Simulation summary

amorphous SiO2 with 4.1 OH per nm², tricarbonyl(2,3-dimethylbutadiene)ruthenium adsorbed on a full inhibitor layer of bis(dimethylamino)dimethylsilane (bound by SiMe2(NMe2)2 + H* → SiC4H12N* + C2H7N; 2.1 per nm²), less one molecule per cell,, 1.45 nm² cell by transition-state theory on optB88-vdW//r²SCAN+rVV10 (remark: not checked against measurements; one patch of a glass that a learned potential made; the reference layer relaxed to a lower form; the slab has a lower form; with estimated vibrations) => 150 °C rate constant for desorption as the intact molecule, as log10(k/s⁻¹) 9.0, 250 °C rate constant for desorption as the intact molecule, as log10(k/s⁻¹) 10.8, 350 °C rate constant for desorption as the intact molecule, as log10(k/s⁻¹) 12.0